Mg4Sn3Ge3O16 (P3m1), neutral O vacancy (next to 2 Ge and 1 Mg), 26-atom cell, from the pure elements | SevenNet-l3i5+D3(BJ) (machine-learned potential) | defect formation energy 4.16 eV
Ba3Al2Sn3 (P2_1/m), neutral V_Ba center (12-fold site), relative to the pure elements, supercell of 32 atoms | N12 (remark: doubtful: it includes the strain energy of another functional's geometry) | defect formation energy 2.43 eV
CdZn2S2Te (P3m1), neutral V_Cd center, relative to the pure elements, supercell of 24 atoms | vdW-DF3-opt2 (remark: doubtful: it includes the strain energy of another functional's geometry) | defect formation energy 2.74 eV
Sr2RhCoSi2 (P-4m2), neutral Co_Si center, relative to the pure elements, supercell of 24 atoms | vdW-DF (remark: doubtful: it includes the strain energy of another functional's geometry) | defect formation energy 2.78 eV
Au2Ag2In (R3m), neutral Ag vacancy (next to 9 Ag and 3 In), 35-atom cell, from the pure elements | DFT-PBEsol | defect formation energy 0.75 eV
Ti4GaC2 (Cmcm), neutral V_Ti center (4-fold site), relative to the pure elements, supercell of 42 atoms | r²SCAN+SOC (remark: doubtful: it includes the strain energy of another functional's geometry) | defect formation energy 6.46 eV
La5Y3S8 (R-3m), neutral V_La center (site 1 of 3), relative to the pure elements, supercell of 32 atoms | DFT-PBEsol | defect formation energy 2.60 eV
Y2Pd4ZnSi3 (P-4m2), neutral V_Pd center (site 1 of 3), relative to the pure elements, supercell of 30 atoms | DFT-HSE06 (remark: doubtful: it includes the strain energy of another functional's geometry) | defect formation energy 2.43 eV
Ti3Ag2 (I4/mmm), neutral V_Ti center (next to 8 Ti), 25-site supercell, μ_Ag at the Ag-rich limit | DFT-r2SCAN | defect formation energy 1.86 eV
Ag2CuSnTe4 (I-42m), neutral H_i center, relative to the pure elements, supercell of 32 atoms | DFT-r2SCAN | defect formation energy 0.49 eV
Sb10Se3 (R-3m), neutral V_Sb center (site 2 of 5), 52-site supercell, μ_Sb at the Sb-rich limit | PET-OMat-S (machine-learned potential) (remark: doubtful: it includes the strain energy of another functional's geometry) | defect formation energy 0.96 eV
BaPd2Al (R-3m), neutral V_Pd center, relative to the pure elements, supercell of 52 atoms | r²SCAN+rVV10 (remark: doubtful: it includes the strain energy of another functional's geometry) | defect formation energy 1.49 eV
SnSi5CGe5 (Pmm2), neutral V_Si center (site 2 of 5), relative to the pure elements, supercell of 48 atoms | DFT-HSE06 (remark: doubtful: it includes the strain energy of another functional's geometry) | defect formation energy 2.86 eV
NaTlS3 (Cm), neutral Na_Tl center, relative to the pure elements, supercell of 30 atoms | DFT-PBEsol | defect formation energy -1.17 eV
ZrWO4 (I4_1/amd), neutral Ne_i center, relative to the pure elements, supercell of 24 atoms | DFT-r2SCAN | defect formation energy 3.51 eV
K4AuCuAs2 (C2/m), neutral V_K center, relative to the pure elements, supercell of 32 atoms | rev-vdW-DF2 (remark: doubtful: it includes the strain energy of another functional's geometry) | defect formation energy 1.41 eV
MnZrO3 (R3c), neutral He_i center, relative to the pure elements, supercell of 40 atoms | DFT-PBEsol | defect formation energy 1.05 eV
ordered Ba0.5Ca0.5 (R-3m), neutral N_i center, 32-site supercell, μ_Ca at the Ca-rich limit | DFT-r2SCAN | defect formation energy -1.96 eV
K2RuF2Cl4 (C2/m), neutral Ru vacancy, 36-atom cell, from the pure elements | MACE-MPA-0+D3(BJ) (machine-learned potential) | defect formation energy 5.50 eV
Sr2Pt3Ga4Sn (P-4m2), neutral V_Ga center (site 1 of 3), relative to the pure elements, supercell of 30 atoms | DFT-PBEsol | defect formation energy 1.93 eV
Ba4SrSn3O12 (Im-3m), neutral Sr_Ba center, relative to the pure elements, supercell of 40 atoms | DFT-r2SCAN | defect formation energy 0.42 eV
Au5Ag2In6Sb2 (P1), neutral In_Sb center (4-fold site), relative to the pure elements, supercell of 30 atoms | DFT-r2SCAN (remark: doubtful: it includes the strain energy of another functional's geometry) | defect formation energy -0.56 eV
ScRhAu2 (P4/mmm), neutral V_Rh center, relative to the pure elements, supercell of 32 atoms | r²SCAN-L (remark: doubtful: it includes the strain energy of another functional's geometry) | defect formation energy 1.68 eV
La3Al2I2 (P-1), neutral Al_I center (next to 5 La), relative to the pure elements, supercell of 28 atoms | r²SCAN+D3(BJ) | defect formation energy 4.26 eV